formula & space group & case & theory & vacuum work function [eV] \\
\hline
Ni$_6$RhZr$_2$(111) surface & C2/m, monoclinic & - & r2SCAN & 4.5 \\
B2 TcTi(310) surface & - & - & r2SCAN & 3.7 \\
OsScW(011) surface & Imma, orthorhombic & - & r2SCAN & 3.0 \\
GaIn$_3$Pd$_3$Rh(100) surface & P4/nmm, tetragonal & - & r2SCAN & 4.6 \\
Ta3NbW2Re4 & I4/mmm & (100) surface & r2SCAN & 4.8 \\
B33 nitinol(010) surface & Cmcm, orthorhombic & treated as non-magnetic & r2SCAN & 4.0 \\
Co$_3$B (tricobalt boride) & Pnma, orthorhombic & (021)-oriented surface & r2SCAN & 4.8 \\
ScTl2B & R-3m & (0001) surface & r2SCAN & 3.8 \\